DFT results

With r2SCAN + SOC, we obtain for hole transport in ordered SrTe0.8Se0.2 (#139) a 300 K Seebeck coefficient when doped to 1e+18 carriers per cubic centimeter of 436 μV K⁻¹, a 300 K Seebeck coefficient when doped to 1e+19 carriers per cubic centimeter of 248 μV K⁻¹, a 300 K Seebeck coefficient when doped to 1e+20 carriers per cubic centimeter of 99 μV K⁻¹ and a 300 K Seebeck coefficient when doped to 1e+21 carriers per cubic centimeter of 28 μV K⁻¹.
With r2SCAN + SOC, we obtain for hole transport in Li2GeO3 (#36) a 300 K Seebeck coefficient when doped to 1e+18 carriers per cubic centimeter of 764 μV K⁻¹, a 300 K Seebeck coefficient when doped to 1e+19 carriers per cubic centimeter of 566 μV K⁻¹, a 300 K Seebeck coefficient when doped to 1e+20 carriers per cubic centimeter of 369 μV K⁻¹ and a 300 K Seebeck coefficient when doped to 1e+21 carriers per cubic centimeter of 189 μV K⁻¹.